CaMg3O4 (R-3m) by r2SCAN → bulk modulus 149 GPa